Simulation summary

## Si: silicon with 1 As added and 3 Si removed, in charge state −1, structure 2e1715
r2SCAN results
energy relative to the initial configuration: -1.01 eV